Task: estimate the r²SCAN result for Os on Si's site in alpha-quartz SiO2 (P3221) (net spin 2 μB at charge +2 and 1 μB at charge +1) (remark: the spin is unsure).
Answer: mass-weighted displacement ΔQ between the charge states (+2/+1) 3.57 amu^½ Å and largest displacement of an atom between the charge states (+2/+1) 0.39 Å

Q: What does DD-r2SCAN give for an Au_In center in InP (net magnetization 1 μB (q = -1), 0 μB (q = -2))?
A: The mass-weighted displacement ΔQ between the charge states (-1/-2) is 2.58 amu^½ Å and the largest displacement of an atom between the charge states (-1/-2) is 0.08 Å.

Task: estimate the DD-r2SCAN result for a P_Si center in HfSiO4 (I41/amd) (net magnetization 1 μB (q = 0), 0 μB (q = -1)) (remark: one charge is never the lowest (negative U); it has rearranged away from the named sites).
Answer: mass-weighted displacement ΔQ between the charge states (0/-1) 7.64 amu^½ Å and largest displacement of an atom between the charge states (0/-1) 0.97 Å

Q: What does r²SCAN give for a vacancy of O in monoclinic ZrO2 (P21/c) (on the O site with 3 Zr neighbours at a mean 2.09 Å, net spin 1 μB at charge +1 and 0 μB at charge 0, in a metastable form at charge 0)?
A: The mass-weighted displacement ΔQ between the charge states (+1/0) is 2.19 amu^½ Å and the largest displacement of an atom between the charge states (+1/0) is 0.15 Å.

Task: estimate the HISS result for a Ni_Si center in 4H-SiC (h configuration on the Si sublattice, M(q = 0) = 2 μ_B, M(q = -1) = 3 μ_B).
Answer: mass-weighted displacement ΔQ between the charge states (0/-1) 0.68 amu^½ Å and largest displacement of an atom between the charge states (0/-1) 0.05 Å

Q: What does HSE give for interstitial H near the interface of Hf0.5Zr0.5O2/SiO2 on Si(001) (1.5 Å into the amorphous Hf0.5Zr0.5O2 from interface 3, the second interface of SiO2 with Hf0.5Zr0.5O2, bonded to 1 O at charge +1, bonded to 1 Hf at charge -1) (remark: one site in one model; one charge is only metastable; this method missed its lab check; includes rebonding)?
A: The mass-weighted displacement ΔQ between the charge states (0/-1) is 11.4 amu^½ Å.

Q: What does HISS give for a Rh_i center in alpha-Al2O3 (R-3c) (net magnetization 2 μB (q = +1), 1 μB (q = 0))?
A: The mass-weighted displacement ΔQ between the charge states (+1/0) is 5.61 amu^½ Å and the largest displacement of an atom between the charge states (+1/0) is 0.47 Å.

Q: What does DD-r2SCAN give for a V_Si center in Si (net magnetization 0 μB (q = +2), 1 μB (q = +1)) (remark: may be wrong, to judge by measurements)?
A: The mass-weighted displacement ΔQ between the charge states (+2/+1) is 1.77 amu^½ Å and the largest displacement of an atom between the charge states (+2/+1) is 0.14 Å.

Q: What does DD-r2SCAN give for a Mg_Hf center in ordered Hf0.5Zr0.5O2 (Pc) (net magnetization 1 μB (q = +1), 0 μB (q = 0), metastable geometry for q = 0) (remark: the same atoms are lower as another defect)?
A: The mass-weighted displacement ΔQ between the charge states (+1/0) is 2.85 amu^½ Å and the largest displacement of an atom between the charge states (+1/0) is 0.19 Å.

Q: What does DD-r2SCAN give for C on Si's site next to interstitial H in beta-Si3N4 (P63/m) (net spin 0 μB at charge +1 and 1 μB at charge 0) (remark: one charge is never the lowest (negative U))?
A: The mass-weighted displacement ΔQ between the charge states (+1/0) is 1.35 amu^½ Å and the largest displacement of an atom between the charge states (+1/0) is 0.79 Å.

Task: estimate the HSE result for O vacancy close to the Si(001)/Si4O5N2 interface (at a depth of 4.3 Å in amorphous Si4O5N2 from interface 1, 2-fold coordinated by Si) (remark: one site in one model; one charge is only metastable; this method missed its lab check).
Answer: mass-weighted displacement ΔQ between the charge states (+2/+1) 3.5 amu^½ Å

Q: What does HSE give for an interstitial H atom near the interface of a Si3N4 layer on Si(001) (1.6 Å into the Si from interface 2, bonded to 2 Si at charge +1, bonded to 1 Si at charge -1) (remark: one site in one model; this method missed its lab check; includes rebonding)?
A: The mass-weighted displacement ΔQ between the charge states (+1/-1) is 6.7 amu^½ Å.

Task: estimate the HSE result for Hf on C's site in C (Fd-3m) (net spin 0 μB at charge 0 and 1 μB at charge -1).
Answer: mass-weighted displacement ΔQ between the charge states (0/-1) 5.89 amu^½ Å and largest displacement of an atom between the charge states (0/-1) 0.41 Å

Task: estimate the HSE result for an O vacancy near the interface of SiO2 on Si(110) (4.7 Å into the amorphous SiO2 from interface 2, at a site bonded to 2 Si) (remark: one site in one model; one charge is only metastable; this method missed its lab check; includes rebonding).
Answer: mass-weighted displacement ΔQ between the charge states (+1/0) 18.8 amu^½ Å

Task: estimate the HSE result for Fe on Ga's site in β-Ga2O3 (C2/m) (on the Ga site with 6 O neighbours at a mean 2.00 Å, net spin 4 μB at charge +1 and 5 μB at charge 0) (remark: the spin is unsure).
Answer: mass-weighted displacement ΔQ between the charge states (+1/0) 2.09 amu^½ Å and largest displacement of an atom between the charge states (+1/0) 0.16 Å

Q: What does HSE give for Li on Zn's site next to a vacancy of In in InGaZnO4 (P2/m) (with its cations ordered, on the In site with 6 O neighbours at a mean 2.19 Å, net spin 1 μB at charge -1 and 2 μB at charge -2, in a metastable form at charge -1) (remark: may be a broken-symmetry spin state; one charge is never the lowest (negative U))?
A: The mass-weighted displacement ΔQ between the charge states (-1/-2) is 3.05 amu^½ Å and the largest displacement of an atom between the charge states (-1/-2) is 0.18 Å.